Calculated properties

At the ωB97X-D3(BJ) level, gaseous PhSH (name: benzenethiol) shows a C–S bond length of 1.766 Å, a S–H bond length of 1.340 Å, a shortest carbon–carbon bond length of 1.394 Å, a greatest internuclear distance between two C atoms bonded to each other of 1.401 Å and a C–H bond length of 1.094 Å.